Calculated properties

Crystal  Symmetry  Case  Method  Remark  Result
α-quartz SiO2  P3_221, no. 154  H_i–C_Si pair, charge -1  r²SCAN  -  Bader charge of O (one atom 3.4 Å from the defect's centre) -1.62 e; Bader charge of O (one atom 3.5 Å from the defect's centre) -1.62 e; Bader charge of O (one atom 3.6 Å from the defect's centre) -1.62 e; Bader charge of O (one atom 3.8 Å from the defect's centre) -1.62 e; Bader charge of O (one atom 4.1 Å from the defect's centre) -1.62 e; Bader charge of Si (one atom 4.3 Å from the defect's centre) 3.23 e
bare, unpassivated (0001) surface of the α polymorph of Al2O3  -  surface Al atom (bonded to 6 O, and to Si of the adsorbate; 1.2 Å below the adsorbate-free surface's top heavy atom) beside reacted SiBr4 (split into Br3Si (on Al and O) and Br (on Al)), coverage 0.73 per nm²  HSE06 ΔSCF on r2SCAN+rVV10 geometries  its lab check passed, but had no case like this; other products may be lower  core-level Al 2p3/2 binding-energy shift (relative to the substrate's own line) 0.48 eV
ZrO2 in space group Pca2₁ (No. 29)  -  (001) film at +3% biaxial strain, single domain, axis 1 the long one and 3 along the polarization as counted from fluorite  LDA  not checked against measurements  piezoelectric constant e33 -2.62 C/m²; piezoelectric constant e31 -2.96 C/m²; piezoelectric constant e32 -2.20 C/m²; piezoelectric constant e15 -0.61 C/m²; piezoelectric constant e24 0.53 C/m²
monoclinic Hf0.5Zr0.5O2, space group P21/c, doped with boron (6.25% of cation sites) and containing 1.56% compensating oxygen vacancies  -  stress-free, one quasi-random Hf15Zr15B2O63 cell  LDA  -  mean static permittivity (at fixed strain) 17.5; lowest principal static permittivity (at fixed strain) 15.0; middle principal static permittivity (at fixed strain) 18.1; highest principal static permittivity (at fixed strain) 19.3
aqueous [CoF3(OH)]²⁻ ion  -  tetrahedral, quartet  ωB97M-V/SMD//B3LYP-D4 with no outer waters  -  intrinsic atomic orbital charge on Co 1.42 e; mean intrinsic atomic orbital charge per F ligand -0.87 e; intrinsic atomic orbital charge on the hydroxide ligand -0.82 e; intrinsic atomic orbital charge on the most positive H 0.363 e; spin population on Co 2.77
adsorbate-free Si(001)-(2x1)  -  band of the bend of SiH bonded to Ge and two Si (2 modes per cell) at the reacting site after the step SiH3CH3(g) → SiH2CH3* + H* (at the two atoms of one dimer (bare Si and bare Ge)), 2.4 nm² cell  GGA-PBEsol  the product may have lower forms  harmonic wavenumber (intensity-weighted mean) 582 cm-1
amorphous In-Zn-O with In:Zn = 1:3  -  Zn atom (bonded to 4 O; 3.97 Å from the defect) at interstitial H (charge +1; as a hydroxyl; nearest metals Zn at 2.2 Å, Zn at 2.3 Å, In at 2.7 Å, In at 2.8 Å and Zn at 2.9 Å)  r²SCAN  such values missed their lab check; a learned potential made the glass  quadrupole coupling C_Q of ⁶⁷Zn -14.1 MHz; field-gradient asymmetry η 0.45
wurtzite GaN with Yb on 25% of the cation sites  -  stress-free, one quasi-random Ga36Yb12N48 cell, uniform polarization reversal through the layered hexagonal structure  r2SCAN+rVV10  not checked against measurements  switching barrier 299.8 meV per formula unit; energy of the reversed state relative to the start, with the dopants left in place 7.6 meV per formula unit; spontaneous polarization (half the charge switched along c) 115.8 μC/cm²